First-principles data

1. Cu₂O(SeO₃) (space group #12): r2SCAN+rVV10 volumetric mass density 4.54 g/cm³, ΔE vs. competing phases 80 meV/atom, energy of cohesion 3.94 eV atom⁻¹
2. SbCl₅ (space group #12): PBE+D3 volumetric mass density 2.93 g/cm³
3. TbZn₂ (space group #74): DFT (PBE) formation energy per atom -0.4 eV atom⁻¹
4. wolframite-type MnReO₄: HSE06 hybrid DFT theoretical Eg (direct) 0.85 eV
5. PbCl₂ (space group #225): r2SCAN+rVV10 volumetric mass density 5.48 g/cm³, ΔE vs. competing phases 34 meV/atom, energy of cohesion 3.34 eV atom⁻¹ [measured: PbCl2 (Pnma): cohesive energy 2.74 eV per atom (heats of formation); PbCl2 (cotunnite, Pnma): density 5.85 g/cm³]
6. CsAu₃Se₂ (space group #164): HSE06 hybrid DFT theoretical energy gap 2.5 eV
7. Lu₂Be₄O (space group #187): r2SCAN meta-GGA formation energy per atom -0.8 eV atom⁻¹
8. CsRbSe (space group #129): DFT (PBEsol) magnetic moment 0.0 μ_B/atom
9. Cs₂S₃ (space group #36): HSE06 hybrid DFT theoretical energy gap 2.4 eV
10. TaFeP (space group F-43m): r2SCAN meta-GGA average volume per atom 14 Å^3/atom
11. TlAg₂EuTe₄ (space group #99): r2SCAN+rVV10 average volume per atom 29 Å^3/atom
12. LiBeGeO₃ (space group #2): HSE06 hybrid DFT magnetic moment 0.0 μ_B/atom